Simulation summary

NiHfNb2O8 (P2) / PBE+U / heat of formation: -2.99 eV/atom
Cs2HgGeCl6 (Amm2) / r2SCAN meta-GGA / heat of formation: -1.48 eV/atom
spinel trigermanium tetranitride / MACE-MPA-0+D3(BJ) (machine-learned potential) / heat of formation: -0.13 eV/atom [experimental value: Ge3N4 (phase not stated): formation enthalpy = -15.7 kcal/mol (298 K)]
YSc2N3 (P-3m1) / DFT-LDA (remark: doubtful: it includes the strain energy of another functional's geometry) / heat of formation: -2.20 eV/atom
In2CO (P3m1) / SevenNet-0 (machine-learned potential) / heat of formation: -0.10 eV/atom
fluorite-type cobalt disilicide (Fm-3m) / WC (remark: doubtful: it includes the strain energy of another functional's geometry) / heat of formation: -0.54 eV/atom [experimental value: formation enthalpy = -24.6 kcal/mol (298 K)]
LaHfNO2 (Pmma) / MACE-MPA-0+D3(BJ) (machine-learned potential) / heat of formation: -2.94 eV/atom
InCuGa2O4 (P-6m2) / GGA-PBE / heat of formation: -1.35 eV/atom